a-HfO2 with a surface OH coverage of 6.7 per nm², reaction HfCl4 → HfCl3* + Cl* at a full inhibitor layer of phenylphosphonic acid (bound by PhPO3H2 + OH* → PC6H5O3* + H* + H2O; 3.3 per nm²), less one molecule per cell,, 1.19 nm² cell
functional: ωB97M-V//r²SCAN+rVV10
remark: not checked against measurements; one patch of a glass that a learned potential made
transition-state energy (relative to the separated reactants): -0.81 eV
activation barrier (from the adsorbed state): 0.99 eV
shift of the transition-state energy by the inhibitor (inhibited less uninhibited surface, each at its best site): 1.74 eV

clean Ru(0001) surface, reaction MoO2(acac)2 → MoO2(acac)* + acac* (MoO2(acac)2 = bis(acetylacetonato)dioxomolybdenum), 1.57 nm² cell, gas at 10 Pa
functional: transition-state theory on rev-vdW-DF2//r²SCAN+rVV10
remark: this method missed its lab check on sticking probabilities; a bond of the adsorbed molecule is much longer than in the gas; a higher saddle may lie on the way; an unconfirmed saddle; with estimated vibrations
log10 of the rate constant of the reaction from the adsorbed state in s⁻¹ (250 °C): 8.7

clean W(110) surface, reaction C7H18NO2Si* → C3H8N* + C4H10O2Si* at a full inhibitor layer of (3-aminopropyl)triethoxysilane (bound by APTES → SiC7H18NO2* + C2H5O*; 1.3 per nm²), 1.48 nm² cell
functional: transition-state theory on optB88-vdW//r²SCAN+rVV10
remark: r2SCAN+rVV10 missed its lab check on layers' densities and losses; with estimated vibrations
Arrhenius activation energy of the forward reaction (250 °C): 0.78 eV
log10 of the rate constant of the forward reaction in s⁻¹ (250 °C): 5.7
log10 of the forward rate per site in s⁻¹, ignoring the reverse reaction (250 °C): 5.7

low-cristobalite SiO2(101) carrying 4.9 single (non-geminal) silanols per nm², reaction Ru(PhEt)(Et-chd) → Ru(PhEt)* + Et-chd (with further changes of bonds; Ru(PhEt)(Et-chd) = (1-ethyl-1,4-cyclohexadiene)(ethylbenzene)ruthenium), 1.63 nm² cell
functional: r²SCAN+rVV10
remark: not checked against measurements
reaction energy (from the separated reactants to the separated products, with the surface annealed): 0.46 eV

clean TiN(100) surface, reaction C2H5S* → C2H4 + S* + H* at a full inhibitor layer of ethanethiol (bound by EtSH → C2H5S* + ½ H2; 5.0 per nm²), 1.78 nm² cell
functional: optB88-vdW//r²SCAN+rVV10
remark: r2SCAN+rVV10 missed its lab check on layers' densities and losses
activation barrier: 2.23 eV
reaction energy (to the adsorbed products): 1.98 eV
reaction energy (to the separated products): 2.03 eV
desorption energy of the gaseous product: 0.04 eV

clean Cu(111) surface, reaction RuO4 → RuO3* + O* at a full inhibitor layer of butyl(dimethylamino)dimethylsilane (bound by SiMe2(nBu)(NMe2) → SiC8H20N* + ½ H2; 1.3 per nm²), 1.48 nm² cell, gas at 10 Pa
functional: transition-state theory on r²SCAN+rVV10
remark: not checked against measurements; with estimated vibrations
Arrhenius activation energy of the reaction from the adsorbed state (250 °C): 1.11 eV
log10 of the prefactor of the reaction from the adsorbed state in s⁻¹ (250 °C): 13.2
log10 of the rate constant of the reaction from the adsorbed state in s⁻¹ (250 °C): 2.5
log10 of the reverse rate constant in s⁻¹ (250 °C): 11.0
log10 of the forward rate per site in s⁻¹, ignoring the reverse reaction (250 °C): 2.5